First-principles data

ordered In0.125Ga0.875Te0.25Se0.75 [P3m1], neutral hydrogen in an interstitial position, periodic cell with 48 atoms
functional: HSE06+D3(BJ)
computed largest Eg near the Fermi energy: 0.671 eV
computed energy of the lowest unoccupied state relative to the highest occupied state: 0.000 eV

5H-AlCaSi [P-6m2]
functional: hybrid DFT (HSE06)
density of states within about 0.4 eV of the Fermi energy: 0.274 states/eV per atom

magnesium silver gallium selenide Mg2AgGaSe4 [I-42m]
functional: hybrid DFT (HSE06)
computed energy band gap: 2.53 eV

lanthanum ruthenium germanide LaRu2Ge2 [I4/mmm], (1 0 0) face, thickness t = 8.5 Å
functional: DFT (r2SCAN)
density of states within about 0.2 eV of the Fermi energy: 0.819 states/eV per atom

Ta3Nb5C6Si2 [P3m1], W substituting for Ta (site 3 of 3), 16.7% W
functional: r2SCAN-L
density of states within about 0.4 eV of the Fermi energy: 0.403 states/eV per atom

La2YCo9 [C2/m], Ir substituting for Co (12-fold site), 1 in 27
functional: DFT (PBEsol)
unit-cell edge length a: 8.518 Å
b-axis lattice constant: 4.914 Å
lattice parameter c: 8.784 Å
⟨dNN⟩ (dopant site, 12-fold coordination): 2.804 Å
ΔV/V (per-atom volumes): 1.235 %

magnesium cadmium zinc oxide Mg2CdZn4O7 [Cm], neutral fluorine in an interstitial position, periodic cell with 28 atoms
functional: mBEEF
total spin moment per cell: 0.997 Bohr magnetons
maximum local spin moment: 0.163 Bohr magnetons

Mn-Co-Sn compound Mn2CoSn [F-43m], (1 1 0) face, thickness t = 8.4 Å
functional: hybrid DFT (HSE06)
net magnetic moment μ: 2.34 μB per atom

calcium cadmium oxide Ca2CdO3 [Immm]
functional: HISS
computed energy band gap: 4.44 eV

Ba-Ag-Cu compound Ba2AgCu [R3m], (11-20) face, thickness t = 6.9 Å
functional: SG4
vacuum work function: 2.52 eV

strontium magnesium selenide SrMg5Se6 [C2/m]
functional: DFT (PBEsol)
direction-averaged hole mass mh (harmonic mean): 0.410 m₀

Ti-Cu-Pt compound Ti3CuPt2 [P4/mmm]
functional: DFT (PBEsol)
computed energy band gap: 0.00 eV